Calculated properties

AlAs$_5$Ga$_4$ [Cm, No. 8], under uniaxial strain of +2% in the [010] direction by PBE -> length of lattice vector a 13.48 Å, cell length b 4.162 Å, c 9.943 Å, density 4.676 g/cm^3, mean NN distance 2.494 Å, shortest Al–neighbor distance in the first coordination shell 2.484 Å
YSc6InN8 [Pmm2], +1.5% biaxial strain in the (001) plane by MACE-MPA-0 (machine-learned potential) -> strain energy 7.155 meV/atom, avg. in-plane stress (+ = tension) 6.225 GPa